Compound, Space group, Functional, Result
La2O2(CO3), Ama2, r2SCAN, closest C–O contact distance 1.28 Å; closest La–O contact distance 2.42 Å
monoclinic Pt2Pd2Rh, "C2/m, monoclinic", r2SCAN, rhodium 4d occupation number per atom 8.1; occupied Rh 4d band center relative to the Fermi level -2.60 eV; palladium 4d occupation number per atom 9.2; occupied Pd 4d band center relative to the Fermi level -2.94 eV; platinum 5d occupation number per atom 8.9; occupied Pt 5d band center relative to the Fermi level -3.28 eV
orthorhombic Ba5P4, "Pnma, orthorhombic", r2SCAN+rVV10, n-type DOS effective mass 6.6 m0; effective conduction band density of states (300 K) 4.2e+20 per cm³; energy separation to the next conduction band 0.00 eV; mh* 1.0 m0; mdh* 1.3 m0; NV (300 K) 3.7e+19 per cm³
monoclinic HfLa2Cs2Se6, "C2/m, monoclinic", r2SCAN+rVV10, effective mass of electrons 0.80 m0
cubic Ni6La12P, "Im-3, cubic", r2SCAN, real part of the dielectric function at 633 nm -3.8; imaginary permittivity ε″ at 633 nm 16
monoclinic InSr2SbP, "P21/m, monoclinic", r2SCAN+rVV10, unscreened Drude plasma frequency ħω_p 1.92 eV; minimum unscreened plasma energy over polarizations 1.53 eV; first (lowest) plasmon energy 11.80 eV; αs (opaque sample) 68 %; visible light transmittance of a 10 nm film 47 %; spectral width of the hyperbolic regime 0.00 eV
CaAcSnN3, Pmmn, r2SCAN, Ca-site Vzz 2.80 ×10²¹ V/m²; ηQ(Ca) 0.74; Ca quadrupolar coupling magnitude 2.77 MHz; maximum calcium nuclear quadrupole resonance (NQR) frequency 0.558 MHz; Ac-site Vzz -18.8 ×10²¹ V/m²; ηQ(Ac) 0.19
tetragonal Bi2Pd2TiMg, "I-42d, tetragonal", r2SCAN, energy offset between the first and second valence bands 0.05 eV